Computed values

Calculations on ZnAg7Mg2Sb2 (Cmmm, No. 65) with r2SCAN yield a density of states at the Fermi level of 0.31 per eV per atom.
Calculations on Zr3NiPt2Zn3 (P-62m) with r2SCAN yield a density of states at the Fermi level of 0.60 per eV per atom.
With r²SCAN+rVV10, we obtain for Ba4AuSe3 (Pmmm) a density of states at the Fermi level of 0.52 per eV per atom.
Calculations on La21Mn8C12Sb7 (Fm-3m) with r2SCAN yield a density of states at the Fermi level of 0.50 per eV per atom.
Calculations on PtBa4SBr2 (P2/m, No. 10) with r²SCAN+rVV10 yield a density of states at the Fermi level of 0.38 per eV per atom.
Calculations on Zr9HfMg2 (P4/mmm, No. 123) with r2SCAN yield a density of states at the Fermi level of 1.09 per eV per atom.
With r2SCAN, we obtain for Zn5Cu12Sr2 (R-3m, No. 166) a density of states at the Fermi level of 0.38 per eV per atom.
With r2SCAN, we obtain for ZnPt6Ba2Si (R-3m, No. 166) a density of states at the Fermi level of 0.20 per eV per atom.
Calculations on Al2PdLa8 (C2/m, No. 12) with r2SCAN yield a density of states at the Fermi level of 0.84 per eV per atom.
Calculations on Ni6AgAl (P4/mmm) with r2SCAN yield a density of states at the Fermi level of 0.71 per eV per atom.
With r2SCAN, we obtain for V6SiSb (Pm-3, No. 200) a density of states at the Fermi level of 1.06 per eV per atom.
Calculations on InZnTi2 (I4/mmm, No. 139) with r2SCAN yield a density of states at the Fermi level of 0.27 per eV per atom.
With r2SCAN, we obtain for Pt2RhMg (P4/mmm, No. 123) a density of states at the Fermi level of 0.67 per eV per atom.
Calculations on In2Pt9Mg (P4/mmm, No. 123) with r2SCAN yield a density of states at the Fermi level of 0.77 per eV per atom.
With r2SCAN, we obtain for CdSr3Li (Cmcm, No. 63) a density of states at the Fermi level of 1.03 per eV per atom.
With r2SCAN, we obtain for ZnCuMg (Imma, No. 74) a density of states at the Fermi level of 0.23 per eV per atom.
With r2SCAN, we obtain for CuRuY4 (C2/c, No. 15) a density of states at the Fermi level of 0.84 per eV per atom.
With r2SCAN, we obtain for Al3Au2MgCa2 (Cm, No. 8) a density of states at the Fermi level of 0.38 per eV per atom.
With r2SCAN, we obtain for Cr5W4V (P4/mmm, No. 123) a density of states at the Fermi level of 0.34 per eV per atom.
With r2SCAN, we obtain for Al10Ru2Mg (Cmcm, No. 63) a density of states at the Fermi level of 0.25 per eV per atom.
Calculations on In2Zn2MgSr (P-3m1, No. 164) with r2SCAN yield a density of states at the Fermi level of 0.32 per eV per atom.
Calculations on In3ScCa2 (Cmmm, No. 65) with r2SCAN yield a density of states at the Fermi level of 0.46 per eV per atom.
Calculations on Y2GeSi2 (Immm) with r2SCAN yield a density of states at the Fermi level of 0.25 per eV per atom.
With r2SCAN, we obtain for beta-ErH2 (Fm-3m) a density of states at the Fermi level of 0.20 per eV per atom.